reaction Mo(CH3C(CH2)(CH3)N)((CH3)3CN)(N(CH3)2)2* → Mo((CH3)3CN)(N(CH3)2)2* + CH3C(CH2)(CH3)N* on Si-terminated hexagonal MoSi2(10-11) by r2SCAN+rVV10//rev-vdW-DF2 (remark: the same calculation in rev-vdW-DF2 missed its lab check; the saddle has no imaginary mode on a rigid slab; the barrier may be too low, as DFT didn't follow the whole path) => activation barrier from the adsorbed reactant 1.17 eV
reaction of adsorbed Al(CH<sub>3</sub>)<sub>3</sub>F with adsorbed MoF<sub>5</sub> to form adsorbed Al(CH<sub>3</sub>)<sub>2</sub>F and Mo(CH<sub>3</sub>)F<sub>5</sub> on Mo(110) by RPBE//rev-vdW-DF2 (remark: the barrier may be far too high, as the path may not begin at the reactant's lowest pose; only an estimate, as no saddle converged; a reactant or product has no intact minimum) => activation barrier from the separately adsorbed reactants 2.40 eV
gas-phase dissociative electron attachment e⁻ + SrMe → Sr + CH3⁻ by r2SCAN-D4//ωB97X-D3(BJ) (remark: not checked against measurements) => thermochemical threshold energy at 0 K 1.73 eV
Bi<sub>2</sub>Ge<sub>3</sub>Te<sub>6</sub> (R3m), cell and coordinates from the r²SCAN meta-GGA by r2SCAN + Boltzmann transport with a constant relaxation time (remark: this method missed its lab check on Hall coefficients for a constant mean free path; without dispersion, so weakly bound layers or chains may lie too far apart; its Fermi surface is small, so slight doping could change this greatly; it has a gap, or nearly one, in some functional, so may be no metal; a component's sign depends on the scattering that is assumed) => ordinary weak-field Hall coefficient at 295 K (negative if electron-like) (field along a) -711 ×10⁻¹⁰ m³/C, ordinary weak-field Hall coefficient at 295 K (negative if electron-like) (field along c) -86.9 ×10⁻¹⁰ m³/C, ordinary weak-field Hall coefficient at 295 K (negative if electron-like) (averaged over directions) -503 ×10⁻¹⁰ m³/C
the gas-phase dissociative electron attachment e⁻ + IrBr(CO)3 → Ir(CO)3 + Br⁻ by r2SCAN-D4//ωB97X-D3(BJ) (remark: not checked against measurements) => thermochemical threshold energy at 0 K 0.13 eV
fluorinated m-HfO<sub>2</sub>(-111) with 18.3 F/nm², etch step *HfF5 + HCl(g) → *HfF5-Cl + H (on 1 F) (HCl splitting its H-Cl bond), surface area of 1.31 nm² per cell by ωB97M-V//r2SCAN+rVV10 (remark: not checked against measurements; other bonds change too; the product isn't quite the equation's; the surface is metastable, as it has a lower form) => reaction energy (from the separated reactants to the product) -0.08 eV
atomic S/NiAl(110), clean surface, adsorbate surface density 1.08 × 10¹⁸ m⁻² by r2SCAN+rVV10 (remark: this method missed its lab check) => adsorption energy (negative if bound) -5.09 eV
amorphous InGaZnO4 of low density (5.24 g/cm³), Zn atom (bonded to 4 O; 3.62 Å from the defect) at an O vacancy (charge 0; the missing O was bonded to 1 In, 1 Ga and 1 Zn; nearest metals In at 1.4 Å, Ga at 1.4 Å, Zn at 2.6 Å, Zn at 3.4 Å and Zn at 3.5 Å) by r2SCAN (remark: not checked against measurements; a learned potential made the glass; with the core hole its sign may differ) => initial-state Zn 1s binding-energy shift (relative to its element's mean in the defect-free film) 0.18 eV, initial-state Zn 1s binding-energy shift (relative to the same atom without the defect) 0.31 eV
rutile SnO2 (P42/mnm), interstitial B by HSE06 (remark: a lower state may be missing; this method missed its lab check) => highest stable charge 3 e, lowest stable charge 0.00 e
SiH2(NEt2)2 adsorbed on a free monolayer of MoS2, with one top S in 16 missing, undissociated, 0.72 molecules/nm² by r2SCAN+rVV10 (remark: the gap nearly closes, so it's sensitive to the cell and method) => shortest nonbonded distance from adsorbate H to surface S 2.71 Å, largest change in Si-N bond length on adsorption 0.010 Å
amorphous SiO2 with 4.1 OH per nm², intact adsorbed MoOCl4, coverage 0.69 per nm² by r2SCAN on r2SCAN+rVV10 geometries (remark: one small patch, and a learned potential made the glass; the surface is metastable, as it has a lower form) => shift of the vacuum level by the adsorbate (relative to the adsorbate-free surface) 0.29 eV
Cp adsorbed on Co(0001) by r2SCAN+rVV10//rev-vdW-DF2 (remark: the same calculation in rev-vdW-DF2 missed its lab check) => formation energy (against CH4(g) and H2(g)) 4.96 eV
twin boundary on the (301) plane of MnP-type NiSi by r2SCAN => shortest Ni-Ni distance 2.45 Å, shortest Ni-Si distance 2.17 Å, shortest Si-Si distance 2.34 Å
gaseous W(CO)2⁻, doublet, anion of: dicarbonyltungsten by B2GP-PLYP-D3(BJ)//ωB97X-D3(BJ) => electronic energy of the quartet relative to the doublet 0.29 eV
gas-phase dissociative ionization e⁻ + GeMe(NH2)2 → Ge(NH2)2⁺ + CH3 + 2 e⁻ by PBE0-D3(BJ)//ωB97X-D3(BJ) (remark: not checked against measurements) => thermochemical threshold energy at 0 K 9.64 eV
niobium metal (Nb) (Im-3m), substitutional Al atom (AlNb) by r2SCAN + defect scattering theory => residual resistivity in the dilute limit 4.83 μΩ cm per at.%